Calculated properties

Formula & Space group & Case & Functional & Average O–Si bond length over 3 bonds to the defect O [Å] & Total spin magnetic moment [μ_B] \\
\hline
4H-SiC & P6$_{3}$mc & C-site O, 4H polytype, charge state +1, point group Cs & r2SCAN & 1.852 & 1 \\